DFT results

[HSE06 (partly with r2SCAN force constants) + T-matrix and Boltzmann transport] wurtzite OZn (P63mc), Ag_Zn, defects of charge -1 at 1 × 10²⁰ cm⁻³, no scattering by free electrons or holes (remark: the same calculation in r2SCAN missed its lab check on dopants that give free carriers; the defect's scattering is probably a little low; the longest shear waves are probably too slow): mean phonon-defect scattering rate τ⁻¹ at 0.5 THz from the force-constant perturbation VK alone = 0.097 ns⁻¹, mean phonon-defect scattering rate τ⁻¹ at 1 THz from the force-constant perturbation VK alone = 1.4 ns⁻¹